When ZrCu6In6 [Immm, no. 71] is calculated with r²SCAN, the reflectance (450 nm) is 63 %, the reflectance (550 nm) is 57 %, the reflectance (633 nm) is 56 % and the reflectance (650 nm) is 56 %.
We ran r2SCAN+rVV10 on Ca3Cu2 [Cmc21] and found that its reflectance (450 nm) is 59 %, its reflectance (550 nm) is 69 %, its reflectance (633 nm) is 74 % and its reflectance (650 nm) is 75 %.